Simulation summary

We ran DFT-r2SCAN on intermetallic SrLaMg₄Pt₂ in Amm2 and found that its EFG Vzz (Sr) is 5.38 ×10²¹ V/m², its asymmetry parameter of the electric field gradient at Sr is 0.94, its unsigned quadrupole coupling constant (QCC) of Sr is 39.6 MHz, its highest zero-field quadrupole resonance frequency of the Sr nuclei is 6.11 MHz, its EFG Vzz (La) is 8.62 ×10²¹ V/m² and its asymmetry parameter of the electric field gradient at La is 0.36. When RbTlCaBr6 in P-31c is calculated with r²SCAN+rVV10, the distance between the nearest thallium and bromine atoms is 2.77 angstrom, the distance between the nearest calcium and bromine atoms is 2.88 angstrom and the distance between the nearest rubidium and bromine atoms is 3.37 angstrom. When intermetallic La₃PtIn in P2₁/m is calculated with DFT-r2SCAN, the magnetization M is 0.1 μB/atom. We ran DFT-r2SCAN on intermetallic Zr₃Pt in Cmcm and found that its color coordinate L* is 82, its a* is 0.00, its color parameter b* is 2 and its CIELAB chroma C* is 2.